First-principles data

MnIr2Al3 in P4/mmm, #123, under biaxial strain of -3.6% in the (110) plane, other dimensions fixed by rMS-RPBEl => DOS within ~0.2 eV of EF 0.339 states/eV per atom, spin polarisation in the vicinity of the Fermi level -69.10 %, largest on-site spin moment 1.530 Bohr magnetons